Computed values

low-density amorphous structure of InGaZnO₄ at 4.75 grams per cubic centimetre, O atom (bonded to 1 In, 1 Ga and 1 Zn at 1.82 to 2.10 Å) (the lower in coupling of 2 such), no defects, quench #8 / r2SCAN with semicore states (remark: such values missed their lab check; a learned potential made the glass) / NQCC C_Q for ¹⁷O: 5.43 MHz
the reaction MoH2(EtCp)2(g) + 9 CH3OH(g) → Mo(s) + 9 CO(g) + 14 CH4(g) / RPBE//rev-vdW-DF2 (remark: this method missed its lab check, putting depositions too far uphill) / electronic reaction energy ΔE_r: -3.26 eV / free energy change of the reaction at 200 °C, 1 bar of each gas: -13.24 eV / free energy change of the reaction at 300 °C, 1 bar of each gas: -15.05 eV / free energy change of the reaction at 400 °C, 1 bar of each gas: -16.84 eV